Calculated properties

[r2SCAN] AuHf4Zn3 [#25], scandium-for-hafnium substitution (Sc_Hf) (next to 2 Au, 6 Hf and 5 Zn), substituted fraction x = 1/16: density of states within about 0.4 eV of the Fermi level = 0.784 states/eV per atom